Formula, Space group, System, Method, Change in harmonic vibrational frequency on ¹⁸O labelling of one ¹⁶O lying 0.97 Å from the H of the defect [cm-1]
ordered Hf₀.₅Zr₀.₅O₂, Pc, "pair made of H at an interstitial site and Ti incorporated on the Hf sublattice (Hᵢ–Ti_Hf), polar orthorhombic phase, Hf and Zr in alternate (001) planes, charge 0, C1 symmetry, local vibrational mode: the 2nd highest of 3, a bend or wag of H across its bond to O", DFT-r2SCAN, -1.0